We ran PBEsol + Boltzmann transport with a constant mean free path on Nb5B6 (Cmmm, no. 65) (r2SCAN-optimized geometry with lattice parameters a < c < b) (remark: the same calculation in r2SCAN missed its lab check) and found that its ordinary low-field Hall coefficient RH for B ∥ a at 295 K (negative for electrons) is -4.82 ×10⁻¹⁰ m³/C, its low-field ordinary Hall constant at 295 K for a field applied along the b direction (positive if hole-like) is -2.61 ×10⁻¹⁰ m³/C, its initial slope dρ_H/dB of the ordinary Hall resistivity at 295 K for B ∥ c (negative if electron-like) is -1.02 ×10⁻¹⁰ m³/C and its 295 K ordinary Hall coeff. (low field, avg. over directions, − for electrons, + for holes) is -2.82 ×10⁻¹⁰ m³/C.

When an In atom (bonded to 5 O; 2.41 Å from the defect) at interstitial H (charge -1; as a hydroxyl; nearest metals In at 2.4 Å, In at 2.6 Å, Zn at 2.6 Å, In at 2.6 Å and In at 3.3 Å) in amorphous multicomponent oxide with In, Ga and Zn cations in a mole ratio of 2:1:1 is calculated with r²SCAN (remark: not checked against measurements; a learned potential made the glass; it may ionize in a larger cell; metals trap two of the electrons, and in HSE06 such forms are almost never as stable as charge +1; without the cell's charged background, about 0.2 eV higher per unit of positive charge; with the core hole its sign may differ), the initial-state chemical shift of the In 1s binding energy from its mean in the defect-free film is 0.03 eV and the initial-state ΔBE(In 1s) vs. the same atom without the defect is -0.31 eV.

We ran r²SCAN on vacancy-mediated aluminum diffusion in tantalum diboride (P6/mmm, no. 191) (Ta-site substitutional–vacancy pair, vacancy also on the Ta site) (remark: not checked against measurements; the ideal crystal is unstable in this method) and found that its Eb(solute–vacancy), with Eb > 0 for attraction is 0.02 eV.

We ran r2SCAN+rVV10 on an antipolar Pbca HfO2 (001) slab in vacuum (6 cation layers) (indexing cell: 10.0 × 5.2 × 5.0 Å, in-plane lattice: relaxed, reference area: as cut, surfaces: bare) (remark: not checked against measurements; the k-mesh can miss a band edge) and found that its Eea relative to the bulk conduction-band edge (mean of both sides) is 2.94 eV.

We ran PBE0-D3(BJ) on r2SCAN+rVV10 geometries on the reaction Ti-O + H2 → Ti-H + H-O of one molecule with one Ti-O bond in non-crystalline TiO2 (single 1.83 Å bond picked for low TS energy, attacked Ti 6-fold coordinated by O, leaving O 2-fold coordinated by Ti, bond angle at that O 146°) (remark: a learned potential made the glass; reducing the cations instead may be far more favourable; the attacked bond doesn't fully break) and found that its calculated zone-center band gap of the reacted supercell is 4.39 eV.

We ran r2SCAN+rVV10 on initially pristine wurtzite ZnO(10-10) with HF adsorbed at 3.0 nm⁻² (1.34 nm² supercell) and found that its initial mean Bader charge of surface O later bonded to 1 added H is -1.24 e, its mean net atomic charge (Bader) after modification, surface O with 1 added H neighbors is -1.29 e, its dbb(O–Zn), mean over intact back bonds, before modification, surface O bonded to 1 added H is 1.885 Å and its mean O–Zn back-bond length after modification, intact back bonds of surface O bonded to 1 added H is 1.998 Å.

We ran rev-vdW-DF2 on the reaction MoO(OH)Cl2* + H* → MoOCl2* + H2O* on Mo(321) (remark: this method puts whole depositions too far uphill) and found that its reaction energy with each species adsorbed separately is 1.26 eV.

We ran r2SCAN+rVV10 + harmonic transition-state theory on rescaled rev-vdW-DF2 geometries and vibrations on outward diffusion of C at the Nb(110) surface (1.6 C atoms/nm², from its most stable site up to 2.15 Å deep to that on the surface) and found that its base-10 logarithm of the rate constant in s⁻¹ at 200 °C is 0.7, its base-10 logarithm of the rate constant in s⁻¹ at 300 °C is 2.9 and its base-10 logarithm of the rate constant in s⁻¹ at 400 °C is 4.4.

When the aqueous cleavage of the Si-H bond of Si(SiH3)(CH3)(OH)-H (a cluster model of silicon with carbon) by OH⁻ (3 extra explicit H2O, [etchant] = 1 M, associative pathway) is calculated with PBE0-D3(BJ)/SMD//B3LYP-D4 (remark: this method missed its lab check), the Δ‡G at 25 °C (greatest increase from the reactants or any preceding local minimum) is 58.5 kJ mol⁻¹ and the log10 of the per-bond transition state theory rate in s⁻¹ at 25 °C in 1 M etchant is 2.6.

We ran transition-state theory on r2SCAN-D4//PBE0-D3(BJ) on the gas-phase reaction SnH3(NHtBu) → SnH3(NH2) + Me2C=CH2 (remark: not checked against measurements) and found that its log10 of the first-order rate coefficient at the high-pressure limit, in s⁻¹, at 200 °C is -14.7, its log10 of the first-order rate coefficient at the high-pressure limit, in s⁻¹, at 300 °C is -9.8 and its log10 of the first-order rate coefficient at the high-pressure limit, in s⁻¹, at 400 °C is -6.3.

When an O atom (bonded to 3 In and 1 Zn at 2.02 to 2.31 Å) in non-crystalline In-Zn oxide of metal composition In:Zn = 1:1 (non-defective cell, melt-quench realization 2) is calculated with r²SCAN (remark: such values missed their lab check; a learned potential made the glass), the ¹⁷O quadrupole coupling C_Q (eQV_zz/h) is -1.92 MHz and the EFG tensor asymmetry is 0.70.

When Si–Si bond scission by OH⁻ in water for the silicon model cluster SiF3–SiH3 (3 extra explicit H2O, [etchant] = 1 M, associative pathway) is calculated with LC-ωPBE-D3(BJ)/SMD//B3LYP-D4 (remark: this method missed its lab check), the Δ‡G at 25 °C (greatest increase from the reactants or any preceding local minimum) is 91.6 kJ mol⁻¹ and the log10 of the per-bond transition state theory rate in s⁻¹ at 25 °C in 1 M etchant is -3.2.

We ran r2SCAN+rVV10 on rescaled rev-vdW-DF2 geometries on Si-terminated IrSi(011) with one Ir atom 3.5 Å below the surface replaced by Mo (shortest axis b, longest axis c) (remark: the same calculation in rev-vdW-DF2 missed its lab check on pure metals) and found that its formation energy of substitutional Mo on the Ir site (referenced to the elemental solids) is 1.46 eV.

When bis(cyclopentadienyl)ruthenium adsorbed on a full inhibitor layer of trimethoxy(propyl)silane (bound by Si(nPr)(OMe)3 + H* → SiC5H13O2* + CH4O; 2.8 per nm²), less one molecule per cell, on a-SiO2 with an OH site density of 4.1 sites/nm² (surface cell area 1.45 nm²) is calculated with transition-state theory on rev-vdW-DF2//r2SCAN+rVV10 (remark: not checked against measurements; one patch of a glass that a learned potential made; the slab has a lower form; with estimated vibrations), the Arrhenius Ea for molecular desorption at 250 °C is 0.55 eV, the log10 of the molecular desorption rate constant in s⁻¹ at 150 °C is 9.7, the log10 of the molecular desorption rate constant in s⁻¹ at 250 °C is 11.0 and the log10 of the molecular desorption rate constant in s⁻¹ at 350 °C is 11.8.

When a zb-Al0.75Sc0.25N supercell with Zn substituted at 12.5% of the cation positions and 4.17% of the N positions emptied to compensate (no applied stress, one SQS realization with cell contents Al30Sc12Zn6N46) is calculated with r²SCAN (remark: the same calculation in HSE06 missed its lab check), the calculated band gap (counting any defect levels) is 1.27 eV.

We ran HSE06 on r2SCAN geometries on a Zn atom (neighbours O at 1.97, 1.97, 1.99 and 2.01 Å; nearest metal Zn at 2.75 Å; 2.27 Å from the defect) at interstitial H (charge 0; as H on metal; nearest metals Zn at 1.7 Å, In at 2.0 Å, Zn at 2.3 Å, In at 2.8 Å and In at 2.9 Å) in non-crystalline In-Zn oxide of metal composition In:Zn = 1:2 (remark: a learned potential made the glass; the structure isn't a minimum in HSE06; the isotropic part lacks core polarization; this form is never the stable one in HSE06) and found that its isotropic value of the ⁶⁷Zn hyperfine A tensor is -12.2 MHz, its smallest-magnitude principal value of the ⁶⁷Zn hyperfine tensor is -11.0 MHz, its intermediate-magnitude ⁶⁷Zn A-tensor principal component is -12.1 MHz and its principal ⁶⁷Zn hyperfine coupling constant of largest magnitude is -13.5 MHz.